{"formula": "bare Ag(111)", "case": "ordered monolayer of the alkyne C10H18 (R-C≡CH → RCC* + ½ H2, R = octyl), 5.56 molecules per nm², 2 per cell", "xc": "rev-vdW-DF2", "remark": "this kind of calculation missed its lab check; such tilts were far too large", "mean tilt of the tails from the surface normal [degrees]": 7.5}
{"formula": "bare RuO2(110)", "case": "ordered monolayer of the sulfonic acid C4H10O3S (R-SO3H → RSO3* + H*, R = butyl, H* on a surface anion), 5.1 molecules per nm², 2 per cell", "xc": "rev-vdW-DF2", "remark": "this kind of calculation missed its lab check; r2SCAN+rVV10's magnetism here may be an artefact; such tilts were far too large; not every molecule is bonded to the surface; without spin, though the layer may be magnetic", "mean tilt of the tails from the surface normal [degrees]": 23.5}
{"formula": "clean Ir(111) single-crystal surface", "case": "ordered monolayer of the amine C6H7N (R-NH2 → RNH2*, R = phenyl), 4.49 molecules per nm², 2 per cell", "xc": "rev-vdW-DF2", "remark": "this kind of calculation missed its lab check; such tilts were far too large; not every molecule is bonded to the surface", "mean tilt of the tails from the surface normal [degrees]": 41}
{"formula": "Ge(100)-(2×1), with one H on each dimer atom", "case": "ordered monolayer of the alkene C9H10 (Ge-H* + R-CH=CH2 → Ge-CH2CH2R*, R = benzyl), 3.13 molecules per nm², 2 per cell", "xc": "rev-vdW-DF2", "remark": "this kind of calculation missed its lab check; such tilts were far too large", "mean tilt of the tails from the surface normal [degrees]": 71}
{"formula": "clean Ru(0001) single-crystal surface", "case": "ordered monolayer of the phosphonic acid C10H6F17O3P (R-PO(OH)2 → RPO3H* + ½ H2, R = 1H,1H,2H,2H-perfluorodecyl), 3.17 molecules per nm², 2 per cell", "xc": "rev-vdW-DF2", "remark": "this kind of calculation missed its lab check; such tilts were far too large", "mean tilt of the tails from the surface normal [degrees]": 37.5}
{"formula": "adsorbate-free RuAl(110)", "case": "ordered monolayer of the thiol C11H24S (R-SH → RS* + ½ H2, R = undecyl), 5.32 molecules per nm², 2 per cell", "xc": "rev-vdW-DF2", "remark": "this kind of calculation missed its lab check; r2SCAN+rVV10's magnetism here may be an artefact; such tilts were far too large", "mean tilt of the tails from the surface normal [degrees]": 26.5}
{"formula": "clean W(110) single-crystal surface", "case": "ordered monolayer of the sulfonic acid C18H38O3S (R-SO3H → RSO3* + ½ H2, R = octadecyl), 4.04 molecules per nm², 2 per cell", "xc": "rev-vdW-DF2", "remark": "this kind of calculation missed its lab check; such tilts were far too large", "mean tilt of the tails from the surface normal [degrees]": 46}
{"formula": "clean Re(0001) single-crystal surface", "case": "ordered monolayer of the thiol C6H6S (R-SH → RS* + ½ H2, R = phenyl), 3.81 molecules per nm², 2 per cell", "xc": "rev-vdW-DF2", "remark": "this kind of calculation missed its lab check; such tilts were far too large; a ring has leant over, and binds through its carbons", "mean tilt of the tails from the surface normal [degrees]": 52}
{"formula": "adsorbate-free NiAl(110)", "case": "ordered monolayer of the thiol C12H10S (R-SH → RS* + ½ H2, R = biphenyl-4-yl), 4.33 molecules per nm², 2 per cell", "xc": "rev-vdW-DF2", "remark": "this kind of calculation missed its lab check; such tilts were far too large", "mean tilt of the tails from the surface normal [degrees]": 24}
{"formula": "clean Pt(111) single-crystal surface", "case": "ordered monolayer of the thiol C7H8S (R-SH → RS* + ½ H2, R = benzyl), 4.28 molecules per nm², 2 per cell", "xc": "rev-vdW-DF2", "remark": "this kind of calculation missed its lab check; such tilts were far too large", "mean tilt of the tails from the surface normal [degrees]": 41}
{"formula": "bare wurtzite ZnO(10-10)", "case": "ordered monolayer of the thiol C6H6S (R-SH → RS* + H*, R = phenyl, H* on a surface anion), 3.98 molecules per nm², 2 per cell", "xc": "rev-vdW-DF2", "remark": "this kind of calculation missed its lab check; such tilts were far too large", "mean tilt of the tails from the surface normal [degrees]": 38.5}
{"formula": "hexagonal 4H-SiC(0001) with one OH per top-layer Si", "case": "ordered monolayer of the silanetriol C10H7F17O3Si (O-H* + R-Si(OH)3 → O-Si(OH)2R* + H2O, R = 1H,1H,2H,2H-perfluorodecyl), 3.49 molecules per nm², 2 per cell", "xc": "rev-vdW-DF2", "remark": "this kind of calculation missed its lab check; on the hexagonally stacked one of this polytype's two terraces; such tilts were far too large; the silanes aren't cross-linked", "mean tilt of the tails from the surface normal [degrees]": 19}
{"formula": "hydroxylated (0001) surface of α-quartz SiO2 (geminal silanols, 9.7 OH/nm²)", "case": "ordered monolayer of the silanetriol C7H10O3Si (O-H* + R-Si(OH)3 → O-Si(OH)2R* + H2O, R = benzyl), 4.87 molecules per nm², 2 per cell", "xc": "rev-vdW-DF2", "remark": "this kind of calculation missed its lab check; such tilts were far too large; the silanes aren't cross-linked; includes a rearrangement of the surface", "mean tilt of the tails from the surface normal [degrees]": 22}
{"formula": "bare Rh(111)", "case": "ordered monolayer of the alkyne C20H38 (R-C≡CH → RCC* + ½ H2, R = octadecyl), 4.6 molecules per nm², 2 per cell", "xc": "rev-vdW-DF2", "remark": "this kind of calculation missed its lab check; such tilts were far too large", "mean tilt of the tails from the surface normal [degrees]": 36}
{"formula": "bare Au(111)", "case": "ordered monolayer of the carboxylic acid C13H23F3O2 (R-COOH → RCOO* + ½ H2, R = 12,12,12-trifluorododecyl), 3.92 molecules per nm², 2 per cell", "xc": "rev-vdW-DF2", "remark": "this kind of calculation missed its lab check; such tilts were far too large; without the herringbone reconstruction", "mean tilt of the tails from the surface normal [degrees]": 44}
{"formula": "adsorbate-free MgO(100)", "case": "ordered monolayer of the phosphonic acid C10H6F17O3P (R-PO(OH)2 → RPO3H* + H*, R = 1H,1H,2H,2H-perfluorodecyl, H* on a surface anion), 3.79 molecules per nm², 2 per cell", "xc": "rev-vdW-DF2", "remark": "this kind of calculation missed its lab check; such tilts were far too large; protons moved, so the layer isn't quite the equation's product; the molecules pull a cation off the surface, and may etch it", "mean tilt of the tails from the surface normal [degrees]": 22.5}
{"formula": "adsorbate-free AlN(10-10)", "case": "ordered monolayer of the carboxylic acid C13H10O2 (R-COOH → RCOO* + H*, R = biphenyl-4-yl, H* on a surface anion), 2.59 molecules per nm², 2 per cell", "xc": "rev-vdW-DF2", "remark": "this kind of calculation missed its lab check; such tilts were far too large", "mean tilt of the tails from the surface normal [degrees]": 59}
{"formula": "bare tetragonal SrTiO3(001), SrO-ended", "case": "ordered monolayer of the phosphonic acid C12H27O3P (R-PO(OH)2 → RPO3H* + H*, R = dodecyl, H* on a surface anion), 4.95 molecules per nm², 3 per cell", "xc": "rev-vdW-DF2", "remark": "this kind of calculation missed its lab check; such tilts were far too large", "mean tilt of the tails from the surface normal [degrees]": 29}